Compound & Space group & Case & Theory & Remark & Result \\
\hline
Os & P63/mmc & free-standing 0.71 nm thick (10-10) film, 6 atomic layers, both faces Os-terminated and cut 0.79 Å above the next layer & RPBE on rescaled r2SCAN geometries & this method missed its lab check on elements' work functions & electron work function 5.04 eV \\
dehydrated amorphous SiO$_{2}$ with strained, exposed Si sites and 1.4 free OH/nm² & - & C atom (in C4H8O; bonded to H, O and C, and to O of the surface) of reacted butanal (inserted into a surface Si-O bond), coverage 0.69 per nm² & PBEsol ΔSCF on r2SCAN+rVV10 geometries & not checked against measurements; one small patch, and a learned potential made the glass; the surface is metastable, as it has a lower form; other products may be lower & core-level C 1s binding-energy shift (relative to C bonded to H, O and C in gaseous butanal) 0.24 eV \\
a free-standing (110) film of 8 cation layers cut from polar orthorhombic (Pca21) HfO2 & - & polar axis c, with 2 × (O replaced by 2 F) on each face per 36 Å² cell & r2SCAN+rVV10 & not checked against measurements & mean cation–O bond length for 3-coordinate O at the surface 2.07 Å; average net atomic charge (Bader) of surface oxygen with 3 cation neighbors -1.30 e \\
zinc-blende silicon carbide & - & Bi$_\text{Si}$ center & DD-RSH-CAM & - & r$_{min}$(Bi–C), charge state q = +1 2.12 Å; displacement of Bi from the lattice site in charge state +1 0.00 Å \\
wurtzite Al$_{0.75}$Sc$_{0.25}$N with 8.33% La on the cation sublattice & - & (0001) film at -1% biaxial strain, one quasi-random Al32Sc12La4N48 cell, single domain & PBEsol & not checked against measurements & elastic modulus C11 262 GPa; elastic modulus C12 145 GPa; elastic modulus C13 117 GPa; elastic modulus C33 225 GPa; elastic modulus C44 71 GPa \\
cyclo-CH$_{2}$CH$_{2}$CH$_{2}$CH$_{2}$CHCH adsorbed on Mo(110) & - & - & r2SCAN+rVV10//rev-vdW-DF2 & the same calculation in rev-vdW-DF2 missed its lab check on binding energies & Gibbs free energy change on adsorption (harmonic) at 200 °C and 10 Pa -0.75 eV; Gibbs free energy change on adsorption (harmonic) at 300 °C and 10 Pa -0.48 eV; Gibbs free energy change on adsorption (harmonic) at 400 °C and 10 Pa -0.20 eV \\
GeSi3 & P-4m2 & Pd on Ge's site, an ordered alloy, with the pure elements as reservoirs & HSE06 & a hybrid suits this metal reservoir poorly; not checked against measurements & formation energy for E$_{F}$ in the middle of the band gap 0.93 eV; most stable charge state with the Fermi level at midgap 0.00 e; formation energy at the VBM for charge state +1 0.80 eV; formation energy at the VBM for charge state 0 0.93 eV; formation energy at the VBM for charge state -1 1.77 eV \\
unsupported 6-cation-layer ZrO$_{2}$ (100) slab cleaved from the centrosymmetric orthorhombic Pbcn phase & - & indexed on a 5.0 × 5.6 × 5.2 Å cell, bare & one-shot HSE06 on r2SCAN+rVV10 orbitals and geometries & this method missed its lab check; the Pbcn crystal isn't quite a minimum; it may have no barrier to the lower form; only metastable; the k-mesh can miss a band edge & bulk-based ionization potential (IP) of the surface with higher E$_{vac}$ 8.95 eV; ionization energy from the bulk VBM at the surface with the lower vacuum level 8.92 eV \\
Sc in place of Al paired with a vacancy of N at the 180° domain wall on (21-30) in wurtzite AlN & - & an IDB* with a kink every 2½ cells, whose step moves those kinks, charge +1, defect at (0.333, 0.667, 0) and (0.667, 0.333, 0) of the non-polar parent's cell, one defect per 82 Å² of wall & PBEsol on r2SCAN+rVV10 geometries & not checked against measurements & domain-wall motion barrier without the defect, for the same wall area 0.940 eV \\
atomic phosphorus adsorbed on CoSi$_{2}$(110) exposing both Co and Si atoms & - & - & r2SCAN+rVV10//rev-vdW-DF2 & the same calculation in rev-vdW-DF2 missed its lab check & formation energy (reference species: PH$_{3}$(g), H$_{2}$(g)) -1.25 eV \\
amorphous In-Ga oxide (In:Ga = 3:1) & - & In atom (bonded to 5 O; to 6 O without the defect; 3.61 Å from the defect) at interstitial H (charge -1; as H on metal; nearest metals In at 1.8 Å, In at 2.0 Å, Ga at 2.4 Å, In at 2.9 Å and In at 3.5 Å) & LAK on r2SCAN geometries & such values missed their lab check, which had only other elements; a learned potential made the glass; usually not the lowest form at this charge; includes a lasting rearrangement of the glass & ¹¹⁵In quadrupolar coupling constant C_Q -226 MHz \\
2-atom Ag cluster on H-passivated Si(111) with one H per surface Si atom & - & lowest form found, unreacted with the surface & r2SCAN+rVV10 & this method missed its lab check & binding energy per atom relative to isolated adatoms (positive = bound) 0.64 eV; binding energy of one atom to the rest of the adsorbed cluster, relative to an isolated adatom (positive if bound) 1.29 eV; E$_{f}$/atom, referenced to the bulk metal 1.90 eV; E$_{b}$/n relative to isolated gas-phase atoms (positive = bound) 1.27 eV \\
Ru on Mo's site in amorphous MoN & - & mean over sites & PBEsol on r2SCAN geometries & not checked against measurements; a learned potential made the glass & substitutional energy with respect to bulk ruthenium and bulk molybdenum 1.39 eV \\
C$_{2}$H$_{4}$ on Si-terminated NiSi$_{2}$(111) & - & - & detailed balance with unit sticking on RPBE//rev-vdW-DF2 & the same calculation in rev-vdW-DF2 missed its lab check on binding energies & log10 of the desorption rate constant in s⁻¹ at 200 °C 11.5; log10 of the desorption rate constant in s⁻¹ at 300 °C 12.4; log10 of the desorption rate constant in s⁻¹ at 400 °C 13.0 \\
β-Si$_{3}$N$_{4}$(0001) with 6.0 NH$_{2}$/nm² and 6.0 NH/nm² & - & band of the Hf-N stretch of N bonded to two C and Hf (mixed with the torsion of CH3 bonded to N; one mode per cell) at the reacting site after the step N-H* + HfCp(NMe2)3 → N-Hf(C5H5)(NMe2)2* + HNMe2, 1.5 nm² cell & r2SCAN+rVV10 & not checked against measurements; the product may have lower forms; less sure, as it couples to atoms that were held & I$_{IR}$ per cell (E ⊥ surface) 0.0 km/mol \\
amorphous HfO2 on amorphous InGa3Zn2O8 & - & mean line of the regular In atoms inside the amorphous InGa3Zn2O8 in a stack & HSE06 ΔSCF & one small model of the interface & In 3d binding energy measured from the amorphous InGa$_{3}$Zn$_{2}$O$_{8}$ valence-band maximum minus that of gaseous InCl$_{3}$ measured from the vacuum level -11.18 eV \\